DFT results

r2SCAN+rVV10 run on rutile TiO2 supercell (16 formula units) containing 1 oxygen vacancy and 2 Nd substituting for Ti, lowest-energy configuration found, zero stress, space group P1 (remark: not checked against measurements; the rutile cell is partly reconstructed; the rutile cell can't hold a distortion that may lower it; 4f levels left out) finished: relative contribution of O orbitals to the VB edge = 0.98, fraction of Ti character at the bottom of the conduction band = 0.94, fraction of O character at the bottom of the conduction band = 0.06